Calculated properties

According to DFT-PBE, Si₂GeN₄ (P2₁/m) has an effective mass of electrons of 0.42 m₀.
At the rVV10 level, PbZnSe₂ (P3m1) shows an effective mass of electrons of 0.34 m₀.
At the DFT-PBEsol level, Li₂PbO₂ (P2₁2₁2₁) shows an effective mass of electrons of 0.47 m₀.
At the DFT (r2SCAN) level, hexagonal lithium peroxide (+0.75% biaxial strain in the (0001) plane) shows an effective mass of electrons of 0.90 m₀.
At the DFT-PBEsol level, LiC (Immm) shows an effective mass of electrons of 0.56 m₀.
According to DFT (r2SCAN), GaSc₅N₆ (Amm2) has an effective mass of electrons of 0.52 m₀.
At the DFT-PBEsol level, LaScB2Se6 (R-3) shows an effective mass of electrons of 0.92 m₀.
According to DFT-PBE, cesium carbonate (P6₃/mcm) (on the lattice of Tl2CO3) has an effective mass of electrons of 0.54 m₀.
According to GFN1-xTB (tight binding), ordered W₀.₂₅Mo₀.₇₅S₂ (Cm) (remark: doubtful: it relaxed to a cell whose proportions differ from the given one's by over 8%) has an effective mass of electrons of 0.83 m₀.
At the DFT-PBEsol level, yavapaiite-type BaGeP₂O₈ (C2/m) (-3% uniaxial strain along [100], other dimensions held) shows an effective mass of electrons of 0.62 m₀.
At the revPBE level, AuScO2 (P63/mmc) (-1.5% biaxial strain in the (0001) plane) shows an effective mass of electrons of 0.58 m₀.
According to DFT-PBE, Au₂BiAsO₈ (C2) (+2% uniaxial strain along [100]) has an effective mass of electrons of 1.54 m₀.
According to DFT (r2SCAN), wurtzite aluminum phosphide (P6₃mc) has an effective mass of electrons of 0.32 m₀.
According to PBE+D3(BJ), Mg₂Cd₂ZnHgTe₆ (C2) has an effective mass of electrons of 0.07 m₀.
At the PBE+D3 level, SnGe₃Si₂N₈ (Pm) (+3% shear strain between [001] and [010]) shows an effective mass of electrons of 0.29 m₀.
According to DFT (LDA), Pb2ZrTiO6 (P4/mmm) (at 12 GPa) (remark: doubtful) has an effective mass of electrons of 0.66 m₀.
At the DFT-PBE level, Pb₂ScTaS₆ (C2/m) (+0.5% uniaxial strain along [100]) (remark: doubtful) shows an effective mass of electrons of 0.45 m₀.
According to DFT (LDA), HfSi₃C₄ (P3m1) has an effective mass of electrons of 0.84 m₀.
According to r2SCAN+D3(BJ)-ATM, cubic strontium chloride (+2% biaxial strain in the (001) plane, other dimensions held) has an effective mass of electrons of 0.40 m₀.
At the DFT-PBE level, jadeite (NaAlSi2O6) (C2/c) (+1.5% biaxial strain in the (001) plane, other dimensions held) shows an effective mass of electrons of 0.42 m₀.
At the DFT (LDA) level, cubic perovskite strontium stannate (at 4 GPa) shows an effective mass of electrons of 0.21 m₀.
At the DFT-PBE level, Pb₂HfZrO₆ (I4/m) shows an effective mass of electrons of 0.31 m₀.
According to DFT (r2SCAN), Hf2Zr3O10 (C2/m) (+4.5% shear strain between [001] and [010]) has an effective mass of electrons of 0.95 m₀.
At the GLLB-SC level, ordered Ge₁.₅Si₁.₅N₄ (Imm2) (-2% biaxial strain in the (001) plane) shows an effective mass of electrons of 0.38 m₀.